DFT results

In₂B₂AsP₃ (Pm) by hybrid DFT (HSE06) -> formation energy -0.01 eV/atom
CdZn₄S₃Se₂ (R3m) by PET-OMAD-S (machine-learned potential) -> formation energy -0.70 eV/atom
Nb₂MnRu (Fm3̄m) by PET-OMat-S (machine-learned potential) -> formation energy -0.14 eV/atom
Sc₃AlO (Cmmm) by hybrid DFT (HSE06) -> formation energy -1.47 eV/atom
MoAu₂Ag (P4/mmm) by DFT (LDA) (remark: doubtful: it includes the strain energy of another functional's geometry) -> formation energy 0.09 eV/atom
Zn₄STe₃ (I4̄2m) by DFT-PBEsol -> formation energy -0.48 eV/atom
Ti₂MoSn (P4/mmm) by hybrid DFT (HSE06) -> formation energy -0.36 eV/atom
M'-LuTaO₄ by DFT (LDA) -> formation energy -3.63 eV/atom